DFT (PBE) predicts that orthorhombic TiNiSi (+3% biaxial (100) strain at constant perpendicular cell length) has a density of states within about 0.4 eV of the Fermi level of 0.636 states/eV per atom, an energy relative to the unstrained cell of 27.77 meV/atom and a mean in-plane stress, positive in tension of 10.75 GPa.

rev-vdW-DF2 gives WHfSTe3 (P-3m1) a density of states within about 0.4 eV of the Fermi level of 0.386 states/eV per atom.

GFN1-xTB (tight binding) predicts that SnSi11 (C222) (at p = 12 GPa) has a density of states within about 0.4 eV of the Fermi level of 0.480 states/eV per atom.

DFT (PBEsol) gives AuGaTe2 (I41/amd) (remark: doubtful: the k-mesh, or the interpolation on it, may be too coarse) a density of states within about 0.4 eV of the Fermi level of 0.457 states/eV per atom.